Simulation summary

With r2SCAN meta-GGA, we obtain for Sr3Mn2Sb2Te2 [R3m, rhombohedral] an average volume per atom of 32.6 Å3/atom.

Calculations on TaCoP [Pnma] with DFT (PBE) yield an average volume per atom of 12.7 Å3/atom.

Calculations on RbBaSb [P63/mmc] with r2SCAN+rVV10 yield an average volume per atom of 39.6 Å3/atom.

With DFT (PBE), we obtain for Cs4EuMgTe4 [I222] an average volume per atom of 49.8 Å3/atom.

Calculations on (CNCl)(CCl4) [Cc, monoclinic] with r2SCAN+D4 yield an average volume per atom of 25.4 Å3/atom.

Calculations on KLaTiReO6 [C2/m, monoclinic] with r2SCAN meta-GGA yield an average volume per atom of 12.3 Å3/atom.

With r2SCAN meta-GGA, we obtain for CoBeB [Cmcm, orthorhombic] an average volume per atom of 7.7 Å3/atom.

Calculations on CuBeS2 [I-42d] with r2SCAN meta-GGA yield an average volume per atom of 15.9 Å3/atom.